compound & system & theory & remark & result \\
\hline
aqueous cleavage of the Si-O bond of Si(OH)2-O in the ring Si(OH)2O(SiH2O)3 (a cluster model of SiO2) by F⁻ with NH4⁺ & 3 additional explicit water molecules, 1 M preassociated etchant, associative pathway & ωB97M-V/C-PCM//B3LYP-D4 & this method missed its lab check; the change with temperature is unreliable & log10 k (Eyring, per bond, k in s⁻¹, 80 °C, 1 M preassociated etchant) 2.0 \\
the aqueous cleavage of the Si-O bond of Si(OH)3-OAl(OH)2(H2O) (a cluster model of a silicate of Al) by H3PO4 & 3 further explicit waters, etchant at 1 mol/L, associative path & r2SCAN-D4/SMD//B3LYP-D4 & this method missed its lab check; the change with temperature is unreliable; the metal has fewer neighbors than in many solids, so may react far more easily than its film; the metal may hold too few waters; forms with a further bridge, which can be much lower, were left out & base-10 logarithm of the per-bond Eyring rate in s⁻¹ at 80 °C and an etchant concentration of 1 mol L⁻¹ 3.0; base-10 logarithm of the per-bond Eyring rate in s⁻¹ at 160 °C and an etchant concentration of 1 mol L⁻¹ 4.7 \\
the aqueous oxidation of the Ge-H bond of GeH(GeH3)2-H (a cluster model of germanium) by Br2 & 3 further explicit waters, etchant at 1 mol/L, one-step oxidation & LC-ωPBE-D3(BJ)/SMD//B3LYP-D4 & this method missed its lab check; the change with temperature is unreliable; rough, as its top isn't a saddle; ωB97M-V's barriers for Ge and SiGe are far above those from measured etch rates & base-10 logarithm of the per-bond Eyring rate in s⁻¹ at 80 °C and an etchant concentration of 1 mol L⁻¹ 7.7 \\
the aqueous cleavage of the Si-O bond of Si(OH)-O at a corner of the cube Si8O12, whose other corners bear H (a cluster model of SiO2) by acid hydrolysis with H3O⁺ & 3 further explicit waters, etchant at 1 mol/L, associative path & ωB97M-V/C-PCM//B3LYP-D4 & this method missed its lab check; the change with temperature is unreliable; probably too high, as the hydronium must stay beside the bond & base-10 logarithm of the per-bond Eyring rate in s⁻¹ at 80 °C and an etchant concentration of 1 mol L⁻¹ -3.2; base-10 logarithm of the per-bond Eyring rate in s⁻¹ at 160 °C and an etchant concentration of 1 mol L⁻¹ -1.9 \\
the aqueous oxidation of the Si-Si bond of SiH(OSiH3)2-SiH3 (a cluster model of silicon's native oxide) by H2O2 with HCl & 3 further explicit waters, etchant at 1 mol/L, its parts already together, one-step oxidation & r2SCAN-D4/SMD//B3LYP-D4 & this method missed its lab check; the change with temperature is unreliable & log10 k (Eyring, per bond, k in s⁻¹, 80 °C, 1 M preassociated etchant) -0.4 \\
breaking of the Cd-Se bond in a cluster model of CdSe, Cd(OH)(H2O)2-SeH, on reaction with H3PO4 in the aqueous phase & reactants plus 3 explicit H2O, etchant conc. 1 M, direct non-adduct route & ωB97M-V/C-PCM//B3LYP-D4 & this method missed its lab check; the change with temperature is unreliable; the metal has fewer neighbors than in many solids, so may react far more easily than its film; the metal may hold too few waters; ωB97M-V's barriers on metals are below measured ones & base-10 logarithm of the per-bond Eyring rate in s⁻¹ at 80 °C and an etchant concentration of 1 mol L⁻¹ 5.8; base-10 logarithm of the per-bond Eyring rate in s⁻¹ at 160 °C and an etchant concentration of 1 mol L⁻¹ 7.4 \\
the aqueous cleavage of the Si-Br bond of Si(SiH3)3-Br (a cluster model of silicon after a halogen's etch) by acid hydrolysis with H3O⁺ & 6 further explicit waters, etchant at 1 mol/L, associative path & PBE0-D3(BJ)/SMD//B3LYP-D4 & this method missed its lab check; the change with temperature is unreliable; probably too high, as the hydronium must stay beside the bond & base-10 logarithm of the per-bond Eyring rate in s⁻¹ at 80 °C and an etchant concentration of 1 mol L⁻¹ 5.2; base-10 logarithm of the per-bond Eyring rate in s⁻¹ at 160 °C and an etchant concentration of 1 mol L⁻¹ 4.7 \\
the aqueous cleavage of the Si-Si bond of SiH3-SiH3 (a cluster model of silicon) by NH3 & 3 further explicit waters, etchant at 1 mol/L, direct path with no adduct & DLPNO-CCSD(T)/CBS//B3LYP-D4 plus ωB97M-V/SMD solvation & this method missed its lab check; rough, as its top isn't a saddle & base-10 logarithm of the per-bond Eyring rate in s⁻¹ at 25 °C and an etchant concentration of 1 mol L⁻¹ -13.7 \\
Si–O bond cleavage in Si(OSiH3)F2-OSiH3 (a cluster model of SiO2) by OH⁻ in aqueous solution & +1 explicit H2O, [etchant] = 1 M, associative route & ωB97M-V/C-PCM//B3LYP-D4 & this method missed its lab check; the change with temperature is unreliable; with so few waters the barrier may be far off & base-10 logarithm of the per-bond Eyring rate in s⁻¹ at 80 °C and an etchant concentration of 1 mol L⁻¹ 3.4 \\
aqueous oxidation of the Si-Si bond of SiF3-SiH2PH2 (a cluster model of phosphorus-doped silicon) by HO2⁻ & stepwise oxidative pathway, 1 M etchant, 3 added explicit waters & ωB97M-V/C-PCM//B3LYP-D4 & this method missed its lab check; the change with temperature is unreliable & base-10 logarithm of the per-bond Eyring rate in s⁻¹ at 80 °C and an etchant concentration of 1 mol L⁻¹ 7.1 \\
Si(OSiH3)(OH)2-CH3 + H2SO5 reaction in water (Si–C bond oxidation, low-k OSG cluster model) & 1 mol dm⁻³ preassociated etchant, 3 further water molecules treated explicitly, oxidation in more than one elementary step & PBE0-D3(BJ)/SMD//B3LYP-D4 & this method missed its lab check; the change with temperature is unreliable & log10 k (Eyring, per bond, k in s⁻¹, 80 °C, 1 M preassociated etchant) -8.3; log10 k (Eyring, per bond, k in s⁻¹, 130 °C, 1 M preassociated etchant) -6.8 \\
aqueous cleavage of the Si-H bond of SiH2(NH2)-H (a cluster model of hydrogen-rich nitride or polysilazane) by HF & explicit solvation by 3 further H2O, 1 mol dm⁻³ etchant, by an associative mechanism & DLPNO-CCSD(T)/CBS//B3LYP-D4 plus ωB97M-V/SMD solvation & this method missed its lab check; the change with temperature is unreliable; probably overstates the barrier, as another protonated group would leave first & base-10 logarithm of the per-bond Eyring rate in s⁻¹ at 80 °C and an etchant concentration of 1 mol L⁻¹ -4.4 \\